Simulation summary

When HgCd6Te7 (No. 160) (+3% uniaxial strain along [0001], other dimensions held) is calculated with RPBE, the energy relative to the unstrained cell is 5.198 meV/atom and the uniaxial stress, positive in tension is 1.461 GPa.
We ran EAM (force field) on NiFe5 (No. 65) (+6.75% shear strain between [100] and [010]) and found that its energy relative to the unstrained cell is 3.498 meV/atom and its shear stress is 1.488 GPa.
When ordered Al0.25Ga0.75N (No. 8) (+3% shear strain between [001] and [010]) is calculated with GFN1-xTB (tight binding), the energy relative to the unstrained cell is 1.953 meV/atom and the shear stress is 1.625 GPa.
We ran PBE+D3(BJ) on w-BN (P63mc) (+3% uniaxial strain along [0001]) and found that its energy relative to the unstrained cell is 15.87 meV/atom and its uniaxial stress, positive in tension is 27.77 GPa.
We ran PBEsol on HfTi3O8 (P-4m2) (+0.5% biaxial strain in the (100) plane) and found that its energy relative to the unstrained cell is 0.467 meV/atom and its mean in-plane stress, positive in tension is 1.523 GPa.
We ran PBE on Ge-III (+2.4% uniaxial strain along [110]) and found that its energy relative to the unstrained cell is 3.638 meV/atom and its uniaxial stress, positive in tension is 2.266 GPa.
When Co2Cu3Al2 (R3m) (+1% biaxial strain in the (0001) plane) is calculated with EAM (force field), the energy relative to the unstrained cell is 1.260 meV/atom and the mean in-plane stress, positive in tension is 1.548 GPa.
When Ru5Cu2Al7 (P4/mmm) (+1.6% biaxial strain in the (001) plane) is calculated with r²SCAN (remark: doubtful), the energy relative to the unstrained cell is 7.410 meV/atom.
We ran SevenNet-l3i5 (machine-learned potential) on ordered In0.5Al0.5P (No. 160) (+2.4% uniaxial strain along [11-20]) and found that its energy relative to the unstrained cell is 3.946 meV/atom and its uniaxial stress, positive in tension is 2.261 GPa.
We ran CHGNet 0.3.0 (machine-learned potential) on La-123 (Cu3LaBa2O7) (-1.6% biaxial strain in the (001) plane) and found that its energy relative to the unstrained cell is 4.677 meV/atom and its mean in-plane stress, positive in tension is -3.477 GPa.
We ran r²SCAN on a 2D slab of SnSb2Te4 (-1.5% biaxial strain in its plane) and found that its energy relative to the unstrained cell is 3.703 meV/atom and its mean in-plane stress, positive in tension is -1.746 N/m.
When Ge2Si3 (R3m) (+1.2% shear strain between [11-20] and [0001]) is calculated with PET-MAD-S 1.6 (machine-learned potential), the energy relative to the unstrained cell is 0.401 meV/atom and the shear stress is 0.485 GPa.
We ran r²SCAN on a 2D slab of SnO (+1% uniaxial strain along a shortest lattice vector) and found that its energy relative to the unstrained cell is -0.033 meV/atom and its uniaxial stress, positive in tension is 0.009 N/m.
We ran PBE+D3(BJ) on Janus SnSSe (-1.2% biaxial strain in the (0001) plane) and found that its energy relative to the unstrained cell is 2.874 meV/atom and its mean in-plane stress, positive in tension is -1.630 GPa.
We ran REBO (force field) on a 2D slab of MoS2 (+1% biaxial strain in its plane) and found that its energy relative to the unstrained cell is 3.555 meV/atom and its mean in-plane stress, positive in tension is 1.930 N/m.
When scheelite-type MoCaO4 (No. 88) (-1% biaxial strain in the (001) plane) is calculated with PET-MAD-S 1.6 (machine-learned potential), the energy relative to the unstrained cell is 1.470 meV/atom and the mean in-plane stress, positive in tension is -1.850 GPa.
We ran PET-OMAD-S (machine-learned potential) on ordered Sn0.25Si0.25Ge0.5 (No. 25) (-2% biaxial strain in the (010) plane) and found that its energy relative to the unstrained cell is 7.590 meV/atom and its mean in-plane stress, positive in tension is -2.414 GPa.
When SnMn3C (No. 221) (+2% biaxial strain in the (001) plane, other dimensions held) is calculated with PET-OMat-S (machine-learned potential), the energy relative to the unstrained cell is 7.245 meV/atom and the mean in-plane stress, positive in tension is 3.991 GPa.
When Ni2Co2GeSi3 (No. 6) (+3% biaxial strain in the (001) plane) is calculated with GFN1-xTB (tight binding), the energy relative to the unstrained cell is 13.42 meV/atom and the mean in-plane stress, positive in tension is 4.667 GPa.
When NaCl-type TbAs (-2.25% biaxial strain in the (001) plane, other dimensions held) is calculated with SevenNet-0 (machine-learned potential), the energy relative to the unstrained cell is 15.50 meV/atom and the mean in-plane stress, positive in tension is -4.741 GPa.
We ran MACE-MPA-0 (machine-learned potential) on ordered Hf0.8Ti0.2C (No. 71) (+1.6% biaxial strain in the (100) plane, other dimensions held) and found that its energy relative to the unstrained cell is 12.60 meV/atom and its mean in-plane stress, positive in tension is 10.02 GPa.
When ordered Ge0.5Si2.5N4 (No. 82) (+2.25% biaxial strain in the (100) plane, other dimensions held) is calculated with GFN1-xTB (tight binding), the energy relative to the unstrained cell is 14.33 meV/atom and the mean in-plane stress, positive in tension is 9.139 GPa.
We ran EAM (force field) on Au (No. 225) (-1.5% biaxial strain in the (001) plane) and found that its energy relative to the unstrained cell is 1.818 meV/atom and its mean in-plane stress, positive in tension is -1.204 GPa.
We ran rigid-ion Morse (force field) on ordered Ge0.4Si0.6O2 (No. 5) (+1% biaxial strain in the (001) plane, other dimensions held) and found that its energy relative to the unstrained cell is 2.603 meV/atom and its mean in-plane stress, positive in tension is 1.715 GPa.
When PtNi3 (Pmmm) (+2.4% uniaxial strain along [010]) is calculated with MEAM (force field), the energy relative to the unstrained cell is 2.910 meV/atom and the uniaxial stress, positive in tension is 3.275 GPa.
We ran PBEsol on a sheet of HfSn3Se8 (+2% biaxial strain in its plane) and found that its energy relative to the unstrained cell is 7.324 meV/atom and its mean in-plane stress, positive in tension is 1.407 N/m.
We ran PET-OMat-S (machine-learned potential) on ZrTiV2Co4Si4 (Pm) (-1% biaxial strain in the (001) plane) and found that its energy relative to the unstrained cell is 2.366 meV/atom and its mean in-plane stress, positive in tension is -2.960 GPa.
We ran r²SCAN on Pt5Ba (No. 191) (-1.5% biaxial strain in the (0001) plane, other dimensions held) (remark: doubtful) and found that its energy relative to the unstrained cell is 9.776 meV/atom.
We ran PET-OMAD-S (machine-learned potential) on ordered Ge0.5Si0.5O2 (No. 173) (-1.5% uniaxial strain along [0001]) and found that its energy relative to the unstrained cell is 2.076 meV/atom and its uniaxial stress, positive in tension is -2.588 GPa.
We ran PET-OMAD-S (machine-learned potential) on α-Si3N4 (+1.5% biaxial strain in the (0001) plane, other dimensions held) and found that its energy relative to the unstrained cell is 7.690 meV/atom and its mean in-plane stress, positive in tension is 7.616 GPa.
We ran PBEsol on monoclinic Ag2Te (-4.5% biaxial strain in the (010) plane) and found that its energy relative to the unstrained cell is 35.34 meV/atom and its mean in-plane stress, positive in tension is -5.963 GPa.
When Ti2SrBaO6 (No. 123) (-0.75% uniaxial strain along [001]) is calculated with rigid-ion Morse (force field), the energy relative to the unstrained cell is 0.341 meV/atom and the uniaxial stress, positive in tension is -1.161 GPa.